Calculated properties

a free-standing (111) film of 5 cation layers cut from polar orthorhombic (Pca21) HfO2, polar axis c, 1×2 cell, with 1 × (OH⁻ added on the positive face and H⁺ added on the negative face) per 90 Å² cell / LDA on r²SCAN+rVV10 geometries (remark: not checked against measurements) / E$_{rel}$ of the parent crystal (reference: bulk monoclinic P21/c) 48.6 meV per cation
substrate-free ZrO$_2$ film 8 cation layers thick, cut parallel to the (100) plane of the cubic Fm-3m crystal, pristine surface, fixed symmetry / PBEsol on r²SCAN+rVV10 geometries (remark: not checked against measurements) / E$_{rel}$ of the parent crystal (reference: bulk monoclinic P21/c) 143.3 meV per cation